{"compound": "hexagonal indium manganite", "space_group": "P6_3cm", "method": "r2SCAN+U", "modulus of rigidity [GPa]": 69, "tensile modulus [GPa]": 184}
{"compound": "orthorhombic Sc3Ge4", "space_group": "Cmcm", "method": "DFT (r2SCAN)", "modulus of rigidity [GPa]": 58, "tensile modulus [GPa]": 144}
{"compound": "barytocalcite barium calcium carbonate", "method": "r2SCAN+rVV10", "modulus of rigidity [GPa]": 31, "tensile modulus [GPa]": 80}
{"compound": "triclinic NbCuO3F", "space_group": "P-1", "method": "DFT (r2SCAN)", "modulus of rigidity [GPa]": 45, "tensile modulus [GPa]": 116}
{"compound": "trigonal NiCoAs2", "space_group": "P-3m1", "method": "DFT (r2SCAN)", "modulus of rigidity [GPa]": 65, "tensile modulus [GPa]": 172}
{"compound": "monoclinic Zr3GaTe3", "space_group": "P2_1/m", "method": "DFT (PBEsol)", "modulus of rigidity [GPa]": 37, "tensile modulus [GPa]": 93}
{"compound": "hexagonal PbSc2N", "space_group": "P6_3/mmc", "method": "DFT (r2SCAN)", "modulus of rigidity [GPa]": 72, "tensile modulus [GPa]": 178}
{"compound": "hexagonal ZnY4N3", "space_group": "P6_3/mmc", "method": "DFT (r2SCAN)", "modulus of rigidity [GPa]": 66, "tensile modulus [GPa]": 165}
{"compound": "orthorhombic BiMg2O6P", "space_group": "Cmcm", "method": "r2SCAN+rVV10", "modulus of rigidity [GPa]": 50, "tensile modulus [GPa]": 128}
{"compound": "Sr2LaBiO6", "space_group": "P21/c", "method": "r2SCAN+rVV10", "modulus of rigidity [GPa]": 54, "tensile modulus [GPa]": 141}
{"compound": "orthorhombic IrNbSi", "space_group": "Pnma", "method": "DFT (r2SCAN)", "modulus of rigidity [GPa]": 134, "tensile modulus [GPa]": 344}
{"compound": "monoclinic C6Te2F12", "space_group": "P2_1/c", "method": "DFT (r2SCAN)", "modulus of rigidity [GPa]": 4, "tensile modulus [GPa]": 9}
{"compound": "rhombohedral Ga2Zn2O5", "space_group": "R3m", "method": "DFT (r2SCAN)", "modulus of rigidity [GPa]": 53, "tensile modulus [GPa]": 145}
{"compound": "orthorhombic ZrAgRbS3", "space_group": "Cmc2_1", "method": "DFT (r2SCAN)", "modulus of rigidity [GPa]": 16, "tensile modulus [GPa]": 41}
{"compound": "triclinic W12TaSc7O48", "space_group": "P1", "method": "DFT (r2SCAN)", "modulus of rigidity [GPa]": 23, "tensile modulus [GPa]": 58}
{"compound": "orthorhombic AuLaO3", "space_group": "Pbcm", "method": "DFT (r2SCAN)", "modulus of rigidity [GPa]": 51, "tensile modulus [GPa]": 133}
{"compound": "Nb7InGa24", "space_group": "P4/mmm", "method": "DFT (r2SCAN)", "modulus of rigidity [GPa]": 61, "tensile modulus [GPa]": 156}
{"compound": "triclinic copper metavanadate (CuV2O6)", "space_group": "P-1", "method": "DFT (r2SCAN)", "modulus of rigidity [GPa]": 30, "tensile modulus [GPa]": 72}
{"compound": "tetragonal AuRh2Ce", "space_group": "P4/mmm", "method": "DFT (r2SCAN)", "modulus of rigidity [GPa]": 56, "tensile modulus [GPa]": 152}
{"compound": "HfNb2B4", "space_group": "Immm", "method": "DFT (r2SCAN)", "modulus of rigidity [GPa]": 225, "tensile modulus [GPa]": 529}
{"compound": "tetragonal GaMg2AgTe4", "space_group": "I-42m", "method": "DFT (r2SCAN)", "modulus of rigidity [GPa]": 15, "tensile modulus [GPa]": 40}
{"compound": "hexagonal Bi2Pd2Li", "space_group": "P-6m2", "method": "DFT (r2SCAN)", "modulus of rigidity [GPa]": 21, "tensile modulus [GPa]": 59}
{"compound": "monoclinic Ti13Mg5O30", "space_group": "Pm", "method": "DFT (r2SCAN)", "modulus of rigidity [GPa]": 76, "tensile modulus [GPa]": 201}
{"compound": "tetragonal Ga4Mn3", "space_group": "P4/mmm", "method": "DFT (r2SCAN)", "modulus of rigidity [GPa]": 44, "tensile modulus [GPa]": 111}